When the recoil ejection of Mg from the surface of clean MgO(100) (16.2 eV recoil of an Mg lying 0.04 Å below the topmost atom (5 Mg-O bonds to the surface) at 25° to the outward normal, random open azimuth, 1.41 nm² supercell, 0 K, one trajectory) is calculated with r²SCAN molecular dynamics, the normal kinetic energy of the Mg atom at 49.93 fs is 2.19 eV, the normal kinetic energy of the Mg atom at 64.07 fs is 1.29 eV, the normal kinetic energy of the Mg atom at 80.22 fs is 0.80 eV and the normal kinetic energy of the Mg atom at 102.54 fs is 0.55 eV.